Calculated properties

At the HSE06 on r2SCAN geometries level, an O atom (bonded to 2 In and 1 Ga; 3.05 Å from the defect) at interstitial H (charge -1; as a hydroxyl; nearest metals In at 2.7 Å, In at 2.8 Å, Ga at 3.2 Å, In at 3.5 Å and Zn at 3.5 Å) in a-InGaZnO4 cooled at a rate of 270 × 10¹² K/s (remark: such values missed their lab check; a learned potential made the glass; it may ionize in a larger cell; metals trap two of the electrons, and in HSE06 such forms are almost never as stable as charge +1) shows a C_Q(¹⁷O) of 5.59 MHz.